Calculated properties

According to r²SCAN + harmonic transition-state theory, an O vacancy near the interface of amorphous SiO2 on β-Ga2O3(-201) (0.9 Å into the β-Ga2O3 from interface 2, total charge +1, reaction: H in the O vacancy → the vacancy + H on a nearby anion) (remark: one path at one site in one model; only H's modes are counted; no tunnelling; not checked against measurements) has a forward kinetic isotope effect, k_H/k_D, at 125 °C of 1.9 and a forward kinetic isotope effect, k_H/k_D, at 400 °C of 1.6.
At the binary-encounter-Bethe (BEB) theory on G0W0 levels//ωB97X-D3(BJ) level, gaseous RhCp(CO)(NMe3) (name: carbonyl(cyclopentadienyl)(trimethylamine)rhodium) (remark: not checked against measurements) shows a maximum total electron-impact ionization cross section of 35.5 Å² and a peak position of the electron-impact ionization cross section of 74 eV.
At the DFT-HSE06 level, an N vacancy near the Si₃N₄/polar-GaN interfaces (0.8 Å into the GaN from interface 2, the N face, (000-1), of GaN against Si3N4, at a site bonded to 3 Ga + 1 Si, Fermi level at the VBM of GaN, against N2 molecules) (remark: one site in one model; not checked against measurements) shows a formation energy for a defect charge of +1 of 1.62 eV and a formation energy for a defect charge of 0 of 4.32 eV.
According to DFT-r2SCAN, an O vacancy holding one H in amorphous In-Y oxide (In:Y = 5:1) (charge -1, with H bonded to In at 1.86 Å, In at 1.89 Å, and 2.50 Å from the nearest O) (remark: a learned potential made the glass; this method's wavenumbers just missed their lab check) has a highest harmonic vibrational frequency of H of 1592 cm-1 and a Bader net charge on hydrogen of -0.47 e.
At the r²SCAN+rVV10 level, the band of the Ge-B stretch of BH2 bonded to Ge and Si (mixed with the wag of BH2 bonded to Ge and Si; bend of SiH bonded to B and two Si; the higher in wavenumber of 2 such; one mode per cell) at the reacting site after the step BH3(g) → BH2* + H* (at the two atoms of one dimer (bare Si and bare Ge)) on otherwise H-covered Si(001)-2×1 (2.4 nm² cell) (remark: other bonds also changed, which the equation doesn't show; the product may have lower forms) shows an average bond length for the stretching mode of 1.990 angstrom, a Cartesian IFC between the bonded atoms in the bond direction of 11.2 eV/Å² and an assigned motion's contribution to the vibrational band of 42 %.
At the r²SCAN-D4/SMD//B3LYP-D4 level, the aqueous reaction HF + SiF3(CH2F) → CH3F + SiF4 (undissociated molecules at 1 mol/L in pure water, no explicit solvent) (remark: checked against only a few measurements; the continuum hydrates HF too weakly) shows a Gibbs free energy of reaction at 25 °C of -140.4 kJ mol⁻¹.
According to DFT-r2SCAN, the 4H polytype of SiC (P6₃mc) in which sulfur occupies 1.56% of the silicon sites (7.6×10²⁰ dopants per cm³) (periodic array of neutral dopants, site beside 4 C (hexagonal), at the undoped r2SCAN lattice, site symmetry m) (remark: not checked against measurements; another form is close in energy, and other methods may prefer it) has a relative change in lattice parameter c on relaxing the cell of -0.013 %, a stress-free strain perpendicular to c of 0.104 %, a doping-induced linear strain coefficient β (ε = βN) of 0.85 Å³ and a theoretical band gap change due to dopant-induced lattice strain alone of 0.006 eV.
At the LAK on r²SCAN geometries level, a Ga atom (bonded to 4 O; 3.29 Å from the defect) at an O vacancy holding one H (charge -1; as H on metal; the missing O was bonded to 1 In and 2 Ga; nearest metals Ga at 1.4 Å, Ga at 1.6 Å, In at 2.4 Å, Ga at 2.8 Å and Ga at 3.4 Å) in In-Ga-O in the amorphous phase (In:Ga at. ratio 1:5) (remark: such values missed their lab check; a learned potential made the glass; metals trap two of the electrons, and in HSE06 such forms are almost never as stable as charge +1) shows a quadrupole interaction constant C_Q of the ⁷¹Ga nucleus of -24.2 MHz.
According to HSE06 (relaxed in HSE06), Cl on O's site in amorphous In-Ga-Zn oxide (In:Ga:Zn = 1:3:6) (at an O site originally bonded to Ga at 1.84 Å, Zn at 1.99 Å, Zn at 2.01 Å, Zn at 2.07 Å) (remark: a learned potential made the glass; not checked against measurements; one site in one model) has a Fermi level, counted upwards from the conduction band minimum, at which the ion takes two electrons and parts into a neutral O vacancy and a distant ion (charge +1) of 0.24 eV.
At the TASK on r²SCAN geometries level, crystalline GaSb (F-43m) containing 6.25 O_Sb impurities per hundred Sb sites (1.1×10²¹ cm⁻³) (neutral-dopant supercell, cell held at the pristine r2SCAN+rVV10 lattice, point symmetry 3m at the site, spin-orbit coupling omitted) (remark: not checked against measurements; another form is close in energy, and other methods may prefer it; its carriers are neither clearly free nor bound) shows a CBM-referenced L-valley energy of the dopant-free host of 0.225 eV and a CBM-referenced energy of the pristine host's conduction valley at 0.81 of the Γ→X path of 0.683 eV.
At the LC-ωPBE-D3(BJ)/SMD//B3LYP-D4 with no outer waters and a literature proton hydration energy level, the aqueous equilibrium [Sr(C6H6O7)(H2O)6] ⇌ [Sr(C6H5O7)(H2O)5]⁻ + H2O + H⁺ (ligand, in any protonation state: citrate) (remark: the same calculation in ωB97M-V/SMD missed its lab check; the method's mean absolute error on like measurements is 4.1 log units) shows a negative base-10 logarithm of the acid dissociation constant at 25 °C of 5.6.
At the transition-state theory with Eckart tunneling on ωB97M-V//ωB97X-D3(BJ) level, the gas-phase metathesis of RuF₅ with SiH₃N(CH₃)₂ to form Ru(N(CH₃)₂)F₄ and SiH₃F (remark: not checked against measurements; in ωB97M-V at 300 °C it's limited by collisions, so only an upper bound; needs a change of spin, so may be far slower; overstated, as the saddle lies below the reactants) shows a log10 P_rxn per collision at 100 °C, quartet path, k∞ limit of 0.0, a log10 P_rxn per collision at 200 °C, quartet path, k∞ limit of 0.0, a log10 P_rxn per collision at 300 °C, quartet path, k∞ limit of 0.0 and a log10 P_rxn per collision at 400 °C, quartet path, k∞ limit of 0.0.
According to r²SCAN with a full core hole, an O atom (neighbours In at 2.08 Å (which has 5 O), In at 2.12 Å (5 O), In at 2.15 Å (6 O); 3.88 Å from the defect) at an O vacancy (charge 0; the missing O was bonded to 3 In; nearest metals In at 1.6 Å, In at 1.7 Å, In at 2.0 Å and In at 3.8 Å) in In-Zn-O in the amorphous phase (In:Zn at. ratio 5:1) (broadening = 1 eV, energy calibrated to expt. ZnO peak) (remark: such values missed their lab check; a learned potential made the glass) has an O K-edge onset energy (σ = 0.25 Mb) of 531.13 eV, an E_centroid (O K-edge XAS, 528–548 eV) of 538.56 eV, a location of the 1st of 4 maxima in the O K-edge absorption cross-section of 532.6 eV, an O K-edge absorption peak energy (2nd of 4 peaks) of 535.1 eV, a photon energy at the 3rd of 4 O K-edge absorption maxima of 537.0 eV and a location of the 4th of 4 maxima in the O K-edge absorption cross-section of 544.0 eV.
At the RPBE//rev-vdW-DF2 level, SiH₂Cl₂ on Si-terminated tetragonal WSi₂(112) with 14.5 preadsorbed O atoms per nm² (surface cell area 1.24 nm²) (remark: the same calculation in rev-vdW-DF2 missed its lab check on clean surfaces; the surface itself rearranges; it may split as it lands; the layer has a lower arrangement that the search missed; may include a further rebuilding of the surface) shows an adsorption energy, with more negative values meaning stronger binding of 0.32 eV and an adsorption energy penalty vs. the clean surface (positive = weaker binding) of 0.14 eV.
At the rev-vdW-DF2 level, decomposition of adsorbed RhCl(CO) to adsorbed RhCl and adsorbed CO on the Rh(100) surface shows a d(Rh–C) at the transition state for the bond being cleaved of 2.72 angstrom, a magnitude of the imaginary frequency at the transition state in the rigid-slab approximation of 141 cm-1, a q_ads(TS), net Bader charge of -0.43 e and a ZPE correction to the forward barrier of -0.02 eV.
According to r²SCAN+rVV10, SrTiO₃(001) (tetragonal, TiO₂-terminated), bare before adsorption of 7.4 HCl per nm² (1.21 nm² surface cell) (remark: a rebuilt layer, which a real surface needn't reach; from a provisional projection) has a mean ICOHP of the intact back bonds to Sr, Ti before the modification (surface O bonded to 1 H of the added atoms) of -2.65 eV and a mean ICOHP of the intact back bonds to Sr, Ti after the modification (surface O bonded to 1 H of the added atoms) of -1.61 eV.
According to r²SCAN+rVV10, a surface Ru atom (bonded to 9 Ru, and to 2 C of the adsorbate; level with the adsorbate-free surface's top heavy atom) beside intact adsorbed HfCp2Me2 on clean Ru(0001) surface (adsorbate coverage of 0.99 per nm²) (remark: partly dissociated, with a bond stretched by over 18%) has a minimum Ru–Ru bond length of 2.59 angstrom, a longest Ru–Ru bond length of 2.73 angstrom, a minimum substrate–adsorbate bond length d(Ru–C) of 2.44 angstrom and a longest Ru–C bond length to the adsorbate of 2.50 angstrom.
At the rev-vdW-DF2 level, Co_Mo–V_Te complex in free-standing monolayer 2H-MoTe₂ (remark: a lower bound, as the guest's own compounds aren't counted; not checked against measurements) shows a neutral defect formation energy under Mo-rich conditions, with μ_Co referenced to hcp Co of 2.83 eV and a neutral defect formation energy under Te-rich conditions, with μ_Co referenced to hcp Co of 2.57 eV.
According to DFT-r2SCAN, Ag on Zn's site next to S on O's site in wurtzite ZnO in P63mc (charge 0, nearly C3v symmetry, local vibrational mode: the 3rd highest of 3, in a phonon gap) (remark: its lab check passed, but had no case like this) has a Δω_harm (³²S → ³⁴S, defect S atom) of -7.5 cm-1.
According to PBEsol on HSE06 geometries, Ga-site Sr (SrGa) in beta-gallium(III) oxide (charge +1, spin 1, on the Ga site with 6 O at a mean 2.00 Å, about Cs symmetry, nucleus: Ga with 6 O at 1.93 to 2.08 Å, 4.11 Å from the atom with the most spin, mean of 2 alike) (remark: a lower, rearranged state exists; the isotropic part lacks core polarization) has an A_iso(⁶⁹Ga) of -11.9 MHz and an anisotropic part (A∥ − a_iso)/2 of the ⁶⁹Ga hyperfine interaction of 1.09 MHz.
At the DFT-r2SCAN level, a Zn atom (neighbours O at 1.90, 1.91 and 1.93 Å; nearest metal Zn at 2.97 Å; 2.21 Å from the defect) at an O vacancy (charge +2; the missing O was bonded to 3 In and 1 Zn; nearest metals In at 2.2 Å, Zn at 2.2 Å, In at 2.5 Å, In at 2.5 Å and Zn at 3.2 Å) in In-Zn-O in the amorphous phase (In:Zn at. ratio 1:2) (remark: such values missed their lab check; a learned potential made the glass; includes a lasting rearrangement of the glass) shows a C_Q(⁶⁷Zn) of 48.5 MHz and an EFG asymmetry parameter η of 0.23.
At the binary-encounter-Bethe (BEB) theory on G0W0 levels//ωB97X-D3(BJ) level, gaseous W(CO)4(CNMe) (name: tetracarbonyl(methyl isocyanide)tungsten) (remark: not checked against measurements) shows a σ_ion (total, electron impact, 8 eV) of 0.401 Å², a σ_ion (total, electron impact, 10 eV) of 1.76 Å², a σ_ion (total, electron impact, 12 eV) of 2.96 Å², a σ_ion (total, electron impact, 15 eV) of 4.91 Å², a σ_ion (total, electron impact, 20 eV) of 10.0 Å² and a σ_ion (total, electron impact, 30 eV) of 17.8 Å².
At the DFT-r2SCAN level, an O atom (bonded to 2 In and 1 Zn; 2.61 Å from the defect) at an O vacancy with one H 2.7 Å away (charge -1; as H on metal; the missing O was bonded to 1 In, 1 Ga and 1 Zn; the metals nearest to the vacant site are Ga at 1.6 Å, Zn at 1.7 Å, In at 2.3 Å, Zn at 3.2 Å and Zn at 3.7 Å) in a-InGaZnO (In:Ga:Zn = 5:1:6) (remark: such values missed their lab check; a learned potential made the glass; it may ionize in a larger cell; metals trap two of the electrons, and in HSE06 such forms are almost never as stable as charge +1) shows a ¹⁷O quadrupolar coupling constant C_Q of 1.89 MHz and an EFG asymmetry parameter η of 0.34.
At the DFT-r2SCAN level, Hf-site Zn (ZnHf) in ordered Hf₀.₅Zr₀.₅O₂ in Pc (net magnetization 1 μB (q = -1), 0 μB (q = -2)) (remark: one charge is never the lowest (negative U); the host also self-traps holes; from an extrapolated curve; such barriers missed their lab check, and real ones can be far lower) shows a hole capture barrier E_b (classical, CCD, initial charge state q = -2) of 0.04 eV and a ΔE_b for h⁺ capture (Marcus), initial charge state -2 of 0.07 eV.
According to DFT-HSE06, Zn₀.₆₇Mg₀.₃₃O (wurtzite), Si content 4.17% of cation sites, compensating cation vacancies 4.17% of cation sites (zero pressure, one Zn₂₈Mg₁₆Si₂O₄₈ SQS) (remark: not checked against measurements) has a piezoelectric coupling coefficient k_t^2 of 11.9 %.
At the r²SCAN+rVV10 level, cubic rocksalt (B1) Zn₀.₆₇Mg₀.₃₃O doped with aluminum on 4.17% of the cation sites, charge-balanced by vacancies on 2.08% of the cation sites (zero pressure, one Zn₂₉Mg₁₆Al₂O₄₈ SQS) shows an average Bader charge of Zn of 1.33 e, an average Bader charge of Mg of 1.75 e, an average Bader charge of Al of 2.58 e and an average Bader charge of O of -1.49 e.
At the r²SCAN+rVV10 level, a loss peak (mostly the O-H stretch of weakly hydrogen-bonded OH bonded to Si) in the infrared difference spectrum (after less before, reacting groups only, field normal to the surface, 20 cm-1 line width) of the step O-H* + HfCl4 → O-HfCl3* + HCl on α-quartz SiO₂(101̄0) with a vicinal silanol density of 7.6 nm⁻² (cell area 1.3 nm²) (remark: not checked against measurements; the product may have lower forms) shows a loss of infrared intensity per cell, expressed as that of a single line of equal height of 27 km/mol.
At the r²SCAN + T-matrix level, interstitial Ru in wurtzite AlN in P63mc (charge +2) (remark: not checked against measurements; the defect's scattering is probably a little low; a charged defect's resonance can depend on the cell's size) shows a first (lowest) phonon-scattering resonance frequency, from phase shifts, whether sharp or broad of 6.1 THz.
At the HSE06-D3(BJ)//r²SCAN+rVV10 with a ωB97M-V cluster correction level, the etch step H(g) → H (on the site's neighbour Ge), with the surface's Ge-Ge parted (the first reaction of H• near the Ge-Ge back bond of (*Ge)3GeH) on Ge(111), with one H on each top Ge atom (1.25 nm² cell) (remark: not checked against measurements) shows a reaction energy from separated reactants to product of -0.71 eV.
At the LDA + Kubo-Greenwood on PBEsol geometries level, randomly located oxygen interstitial defects (O_i) in cobalt aluminide (CoAl) in Pm3̄m (11.8 for every 100 sites of the host lattice, starting from ferromagnetic order, stationary atoms, mean over transport directions, conductivities of both spins summed) (remark: not checked against measurements; spin mixing could raise it; the interstitials may not be on their most stable site; another site could change it twofold or more; not fully relaxed) shows a residual (zero-temperature) resistivity of 207 μΩ·cm and a residual electrical resistivity normalized by defect concentration of 18 μΩ cm per % of sites.
According to binary-encounter-Bethe (BEB) theory on G0W0 levels//ωB97X-D3(BJ), gaseous GaMe2(SiMe3) (name: dimethyl(trimethylsilyl)gallium) (remark: not checked against measurements) has a peak position of the electron-impact ionization cross section of 68 eV.
According to r²SCAN+rVV10//rev-vdW-DF2, bond cleavage in CH₃OH* to yield CH₃O* and H* on Ir(211) with an acetylacetonate adlayer of 1.6 ligands nm⁻² (1.82 nm² cell, acac: acetylacetonate) (remark: the same calculation in rev-vdW-DF2 missed its lab check on clean surfaces' barriers; the layer has a lower arrangement that the search missed; the barrier may be too high, as the path starts above the reactants' lowest state; the search may have missed a lower arrangement of the layer; the clean surface's cell may differ in width) has a ΔE_a,app (covered − clean), with gas-phase reference states of 0.18 eV.